Computed values

Compound	Symmetry	Case	Functional	Remark	Result	experiment
monoclinic Pb₂Cd₂SSe₃	Cm	at 4.5 GPa	BEEF-vdW	-	directionally averaged hole effective mass (harmonic mean) 0.462 m_0	-
triclinic C₅H₅N₃S	P1̄	-	r2SCAN+rVV10	doubtful	directionally averaged hole effective mass (harmonic mean) 3.581 m_0	-
triclinic C₁₀H₈Br₂F₂N₂Pd	P1̄	-	r2SCAN+rVV10	doubtful	directionally averaged hole effective mass (harmonic mean) 3.300 m_0	-
ScSbSe₃	-	two-dimensional (2D) nanosheet, +1.6% biaxial strain in its plane	DFT-r2SCAN	-	directionally averaged hole effective mass (harmonic mean) 0.423 m_0; E_strained − E_unstrained 4.229 meV atom⁻¹; mean normal membrane stress (tension positive) 1.595 N/m	-
triclinic C₁₈H₁₂N₄	P1̄	+3% biaxial strain in the (001) plane, other dimensions held	vdW-DF2	doubtful	directionally averaged hole effective mass (harmonic mean) 1.231 m_0	-
hexagonal rubidium thallium scandium telluride RbTlSc₂Te₄	P6̄m2	-	DFT-r2SCAN	-	directionally averaged hole effective mass (harmonic mean) 0.454 m_0; Voigt–Reuss–Hill shear modulus 20.01 GPa; VRH-averaged elastic modulus E 50.23 GPa; second-order elastic constant C11 59.45 GPa; second-order elastic constant C12 21.07 GPa	-
BaTa2As2O11	R-3m	+4.5% shear strain between [1-100] and [11-20]	DFT-r2SCAN	doubtful	directionally averaged hole effective mass (harmonic mean) 1.548 m_0	-
A-type Y2O3	P-3m1	-3.6% uniaxial strain along [1-100]	TM	-	directionally averaged hole effective mass (harmonic mean) 0.908 m_0	-
monoclinic GaAl₄BP₆	Cm	+1% uniaxial strain along [010]	DFT-r2SCAN	-	directionally averaged hole effective mass (harmonic mean) 0.391 m_0; E_strained − E_unstrained 0.855 meV atom⁻¹; uniaxial stress (+ tensile, − compressive) 1.455 GPa	-
orthorhombic tungsten molybdenum oxide W₃MoO₁₂	Pmm2	-0.5% biaxial strain in the (010) plane	DFT-r2SCAN	doubtful	directionally averaged hole effective mass (harmonic mean) 1.604 m_0	-
tetragonal cesium manganese oxide Cs₃MnO₄	I4̄2m	on the lattice of Cs3ReO4	DFT-HSE06	doubtful	directionally averaged hole effective mass (harmonic mean) 5.995 m_0	-
beta-acetonitrile (C₂H₃N)	-	-	r2SCAN+D3(BJ)	doubtful	directionally averaged hole effective mass (harmonic mean) 1.846 m_0	-
rhombohedral cadmium beryllium selenide Cd₃BeSe₄	R3m	-	rVV10	-	directionally averaged hole effective mass (harmonic mean) 0.184 m_0	-
monoclinic CuAgSbO₃	Pc	-	DFT-r2SCAN	doubtful	directionally averaged hole effective mass (harmonic mean) 3.833 m_0	-
monoclinic Nb₂Re₂S₇Te	Pm	+1% uniaxial strain along [010]	r2SCAN+rVV10	-	directionally averaged hole effective mass (harmonic mean) 1.062 m_0	-
Ba3ZnN2O	P4/mmm	-	optB88-vdW	doubtful	directionally averaged hole effective mass (harmonic mean) 0.599 m_0	-
WMoS₃Te	-	two-dimensional (2D) nanosheet, +0.8% biaxial strain in its plane	DFT-PBEsol	-	directionally averaged hole effective mass (harmonic mean) 4.153 m_0; E_strained − E_unstrained 1.670 meV atom⁻¹; mean normal membrane stress (tension positive) 1.218 N/m	-
monoclinic Al₂Se₃S₂	Cm	+1% uniaxial strain along [010]	r2SCAN+D3(BJ)	-	directionally averaged hole effective mass (harmonic mean) 2.917 m_0	-
orthorhombic C₄H₁₆Cl₆N₂Pt	Immm	-1.6% uniaxial strain along [100]	r2SCAN+rVV10	doubtful	directionally averaged hole effective mass (harmonic mean) 4.659 m_0	-
tetragonal AgAl₃P₂Se₂	P4̄m2	on the lattice of AgAl3As2Se2	DFT-r2SCAN	doubtful	directionally averaged hole effective mass (harmonic mean) 0.586 m_0	-
monoclinic calcium tin oxide CaSn₂O₅	C2/c	-	GLLB-SC	-	directionally averaged hole effective mass (harmonic mean) 2.181 m_0	-
tetragonal sodium copper chloride Na₂CuCl₃	I4/mmm	-	DFT-PBEsol	doubtful	directionally averaged hole effective mass (harmonic mean) 1.307 m_0	-
okayamalite (Ca₂B₂SiO₇)	-	+2% uniaxial strain along [100]	GLLB-SC	doubtful	directionally averaged hole effective mass (harmonic mean) 6.734 m_0	-
monoclinic C₅H₈S₃	C2/c	-	r2SCAN+D3(BJ)	doubtful	directionally averaged hole effective mass (harmonic mean) 2.715 m_0	-
hexagonal molybdenum selenide MoSe₂	P6̄m2	at 1.5 GPa	mTASK	-	directionally averaged hole effective mass (harmonic mean) 1.171 m_0; median photon energy of the optical transitions 4.442 eV	MoSe2 (phase not stated): hole mass 0.67 m_e (monolayer, spin-resolved, lighter of two spin-split valence bands)
rhombohedral C₄F₆	R3̄m	at 4.5 GPa	rVV10	doubtful	directionally averaged hole effective mass (harmonic mean) 4.883 m_0	-
tetragonal CSe₂	P4₂/mnm	at 2 GPa	HISS	doubtful	directionally averaged hole effective mass (harmonic mean) 0.587 m_0	-
LiNbPtZn	F-43m	-	DFT-PBEsol	-	directionally averaged hole effective mass (harmonic mean) 0.217 m_0; Voigt–Reuss–Hill shear modulus 75.57 GPa; VRH-averaged elastic modulus E 196.6 GPa; second-order elastic constant C11 212.3 GPa; second-order elastic constant C12 140.2 GPa	-
urea phase IV (CH₄N₂O)	-	at 2 GPa	rVV10	doubtful	directionally averaged hole effective mass (harmonic mean) 3.684 m_0	-
tetragonal Cd₂GeSiN₄	I4̄2m	-	DFT-r2SCAN	-	directionally averaged hole effective mass (harmonic mean) 1.445 m_0	-
orthorhombic SiSe₂	Ibam	-	r2SCAN+D3(BJ)	doubtful: it relaxed to a cell whose proportions differ from the given one's by over 8%	directionally averaged hole effective mass (harmonic mean) 1.301 m_0	-
monoclinic Hf₂N₂O	C2/m	-2% biaxial strain in the (001) plane	DFT-r2SCAN	-	directionally averaged hole effective mass (harmonic mean) 0.925 m_0; E_strained − E_unstrained 13.86 meV atom⁻¹; average of the two in-plane principal stresses (tension taken as positive) -9.466 GPa	-